DFT results

With r2SCAN+U, we obtain for the bismuth iron oxide BiFeO₄ (I4₁md) a net magnetic moment μ of 0.00 μB per atom.

Calculations on the gallium rhodium fluoride GaRhF₆ (C2/m) with r²SCAN yield a V/N of 13.7 Å3/atom.